According to B3LYP-D4/C-PCM with 12 explicit outer waters, [B(O2)(OH)3]²⁻(aq) (tetrahedral, singlet, ligand bound by 1 O; ligand, in any protonation state: peroxide) has a dav(B–O_ligand) of 1.508 Å, an average B–OH bond length of 1.469 Å, a no. of H-bonds donated to outer H₂O of 2 and a H-bond count with outer waters (solute as acceptor) of 9.